compound; case; theory; remark; shift of the vacuum level by the adsorbate (relative to the adsorbate-free surface) [eV]
bare β-Si₃N₄ (0001) surface; reacted AlMe3 (split into Al (on N) and 3 × CH3 (on Si)), coverage 0.67 per nm²; r²SCAN on r²SCAN+rVV10 geometries; "the surface is metastable, as it has a lower form; other products may be lower"; -0.51
α-cristobalite SiO₂(101) with 4.9 Q³ silanols/nm²; adsorbed product of the step O-SiPh(OMe)2* + H2O → O-SiPh(OH)(OMe)* + MeOH (earlier: SiPh(OMe)3 binds at O-H and loses OMe as MeOH), coverage 0.61 per nm²; r²SCAN on r²SCAN+rVV10 geometries; the product may have lower forms; -0.36
amorphous Al₂O₃ with 7.2 OH groups/nm²; reacted Al(NMe2)3 (turned into C6H19AlN3 (with H from the slab, on Al and O)), coverage 0.90 per nm²; r²SCAN on r²SCAN+rVV10 geometries; "one small patch, and a learned potential made the glass; the surface is metastable, as it has a lower form; other products may be lower"; -1.10
hydroxylated (1̄11) face of monoclinic-phase HfO₂ bearing 2.3 terminal and 2.3 bridging OH groups per square nanometer; reacted F2 (split into 2 × F (on Hf)), coverage 0.76 per nm²; r²SCAN on r²SCAN+rVV10 geometries; other products may be lower; 0.27
(3NH₂ + NH₃)/AlN(0001) with one adsorbate on each top-layer Al; reacted HCl (split into Cl (with no bond to the surface) and H (on N)), coverage 1.00 per nm²; r²SCAN on r²SCAN+rVV10 geometries; "the slab has an unscreened polarization field; other products may be lower"; 1.70
hydrogen-passivated Si(100)-2×1 surface with a single H on every dimer atom; adsorbed product of the step Si-H* + GaMe3 → Si-GaMe2* + CH4, coverage 0.85 per nm²; r²SCAN on r²SCAN+rVV10 geometries; the product may have lower forms; -0.25
bare amorphous InGaZnO₄ substrate; intact adsorbed EtOH, coverage 0.86 per nm²; r²SCAN on r²SCAN+rVV10 geometries; one small patch, and a learned potential made the glass; -0.81
hydroxylated wurtzite ZnO(0001), with 5.6 bridging OH per nm²; reacted HF (split into F (on Zn) and H (on O)), coverage 0.92 per nm²; r²SCAN on r²SCAN+rVV10 geometries; "the slab has an unscreened polarization field; other products may be lower"; 1.24